- Si–O bond scission in Si(OSiH₃)(OH)₂-OSiH₃, a molecular model of SiO₂, via acidic hydrolysis with H₃O⁺ in water, associative attack at 1 molar etchant, with 2 more water molecules included explicitly: ωB97M-V/SMD//B3LYP-D4 (remark: this method missed its lab check; probably too high, as the hydronium must stay beside the bond) gas-phase electronic part of the Gibbs energy barrier at 25 °C -49.1 kJ/mol, continuum solvation part of the Gibbs energy barrier at 25 °C 71.8 kJ/mol, zero-point part of the Gibbs energy barrier at 25 °C 6.7 kJ/mol, thermal enthalpy part of the Gibbs energy barrier at 25 °C -0.8 kJ/mol, entropic (-TΔS) part of the Gibbs energy barrier at 25 °C 54.3 kJ/mol
- rutile GeO₂, substitutional technetium impurity at the germanium site, lowest formation energy configuration for each q: DFT-HSE06 (remark: the supercell may bias an open shell's anisotropy; not checked against measurements) change in formation energy at a hydrostatic volume change of -1.5% (charge +1, Fermi level at the valence band top) 103 meV, change in formation energy at a hydrostatic volume change of +1.5% (charge +1, Fermi level at the valence band top) -100 meV, change in formation energy at -2% biaxial strain in the (001) plane (charge +1, Fermi level at the valence band top) 107 meV, change in formation energy at +2% biaxial strain in the (001) plane (charge +1, Fermi level at the valence band top) -110 meV, change in formation energy at -1% strain under uniaxial stress along [100] (charge +1, Fermi level at the valence band top) 8 meV, change in formation energy at +1% strain under uniaxial stress along [100] (charge +1, Fermi level at the valence band top) -22 meV